## TaIr3Ni2O12 (#65), gap: HSE06, wavelength: 193, period: 100, width: 30, height: 150
r²SCAN, with independent particles results
film n at 193 nm: 1.95
optical constant k of the film at 193 nm: 1.37

## KTO (#221), gap: G0W0, wavelength: 193, period: 100, width: 30, height: 150
r²SCAN with the gap of G₀W₀@r²SCAN, with independent particles results
film n at 193 nm: 2.35
optical constant k of the film at 193 nm: 1.02

## SrHoNiH5 (P21/m), gap: HSE06, wavelength: 193, period: 100, width: 30, height: 120
r²SCAN with the gap of HSE06, with independent particles results
film n at 193 nm: 2.21
optical constant k of the film at 193 nm: 1.23

## CuFe2S3 (Cmc21), gap: HSE06, wavelength: 193, period: 100, width: 30, height: 150
r²SCAN, with independent particles results
film n at 193 nm: 2.08
optical constant k of the film at 193 nm: 1.23

## Mg2Ni4Cr3Mo3O24 (Amm2), gap: HSE06, wavelength: 193, period: 100, width: 30, height: 150
r²SCAN with the gap of HSE06, with independent particles results
film n at 193 nm: 2.24
optical constant k of the film at 193 nm: 0.99

## GaGeNbO6 (#82), gap: HSE06, wavelength: 193, period: 100, width: 30, height: 150
r²SCAN with the gap of HSE06, with independent particles results
film n at 193 nm: 2.24
optical constant k of the film at 193 nm: 1.11

## GaInK2S4 (#15), gap: HSE06, wavelength: 193, period: 100, width: 30, height: 150
r²SCAN with the gap of HSE06, with independent particles results
film n at 193 nm: 2.51
optical constant k of the film at 193 nm: 1.12

## GaIn4N5 (#136), gap: G0W0, wavelength: 193, period: 100, width: 30, height: 150
r²SCAN+rVV10 with the gap of G₀W₀@r²SCAN, with independent particles results
film n at 193 nm: 2.20
optical constant k of the film at 193 nm: 1.14